Computed values

## CH$_2$OH* → CH$_2$* + OH* on Ru(10$\bar{1}$1)
r2SCAN+rVV10//rev-vdW-DF2 results
remark: not checked against measurements
surface reaction energy ΔE, each adsorbate in its own cell: -1.30 eV

## bare Mo(110), reaction MoCl4* → MoCl3* + Cl* (further dissociation; following MoCl5 → MoCl4* + Cl*; the grafted Mo is bonded to four Mo of the surface), 1.12 nm² cell
rev-vdW-DF2//r2SCAN+rVV10 results
remark: not checked against measurements
reaction energy to the product, at the best site found: 0.22 eV